Simulation summary

MnFe2 in Cmcm, -1.2% (100) biaxial strain | DFT-PBEsol | average DOS within approximately ±0.2 eV of the Fermi level 1.118 states/eV per atom | elastic strain energy 5.744 meV atom⁻¹ | mean in-plane stress σ_∥ (positive = tensile) -8.074 GPa
BaRuIrGe2 in I-4m2 | r2SCAN-L | average DOS within approximately ±0.2 eV of the Fermi level 0.419 states/eV per atom
IrNi7 in Fm-3m | DFT (r2SCAN) | average DOS within approximately ±0.2 eV of the Fermi level 1.238 states/eV per atom | spin polarization near E_F -70.55 % | maximum atom-resolved spin moment 0.920 μ_B
hcp Au in P63/mmc | BEEF-vdW | average DOS within approximately ±0.2 eV of the Fermi level 0.299 states/eV per atom | average Fermi velocity 12.99 10⁵ m/s
NbPd2Al in P4/mmm | r2SCAN+rVV10 | average DOS within approximately ±0.2 eV of the Fermi level 0.565 states/eV per atom | average Fermi velocity 4.927 10⁵ m/s | direction-averaged ω_p 5.903 eV | intraband plasma energy for polarisation parallel to the basal plane 6.351 eV | bare c-axis plasma frequency ω_p,c 4.885 eV | direction-averaged ρλ 9.223 10⁻¹⁶ Ω m²
Mg6Pd2Ga in P-3m1 | optB88-vdW | average DOS within approximately ±0.2 eV of the Fermi level 0.295 states/eV per atom
AlPdNiIn in F-43m | DFT (r2SCAN) | average DOS within approximately ±0.2 eV of the Fermi level 0.364 states/eV per atom | average Fermi velocity 9.077 10⁵ m/s | direction-averaged ω_p 7.519 eV | direction-averaged ρλ 8.249 10⁻¹⁶ Ω m²
MgYPdRh in F-43m | SG4 | average DOS within approximately ±0.2 eV of the Fermi level 0.485 states/eV per atom | average Fermi velocity 4.528 10⁵ m/s | direction-averaged ω_p 4.555 eV | direction-averaged ρλ 12.49 10⁻¹⁶ Ω m²
ScZnIn in F-43m | DFT (r2SCAN) | average DOS within approximately ±0.2 eV of the Fermi level 0.201 states/eV per atom | average Fermi velocity 3.872 10⁵ m/s | direction-averaged ω_p 1.833 eV | direction-averaged ρλ 54.71 10⁻¹⁶ Ω m²
hcp Cu in P6_3/mmc | DFT (LDA) | average DOS within approximately ±0.2 eV of the Fermi level 0.311 states/eV per atom | average Fermi velocity 10.21 10⁵ m/s
Si5C3 in R3m, +2% uniaxial deformation along [0001], cell otherwise fixed | hybrid DFT (HSE06) | average DOS within approximately ±0.2 eV of the Fermi level 0.153 states/eV per atom | elastic strain energy 7.091 meV atom⁻¹ | axial stress under uniaxial loading (tensile positive) 8.548 GPa
Ca2AuCu3 in Cm | DFT (r2SCAN) | average DOS within approximately ±0.2 eV of the Fermi level 0.358 states/eV per atom | direction-averaged ω_p 4.954 eV | direction-averaged ρλ 14.98 10⁻¹⁶ Ω m²
MgHfAu2 in Fm-3m, using the MgHfPd2 cell parameters | SOGGA | average DOS within approximately ±0.2 eV of the Fermi level 0.447 states/eV per atom | average Fermi velocity 6.769 10⁵ m/s
AgInSn in R-3m | hybrid DFT (HSE06) | average DOS within approximately ±0.2 eV of the Fermi level 0.349 states/eV per atom
TaNb2Au3 in P4/mmm | vdW-DF-cx | average DOS within approximately ±0.2 eV of the Fermi level 0.791 states/eV per atom
FeIr7 in Fm-3m, at a pressure of 20 GPa | r2SCAN+SOC (remark: not the ground state; doubtful) | average DOS within approximately ±0.2 eV of the Fermi level 0.763 states/eV per atom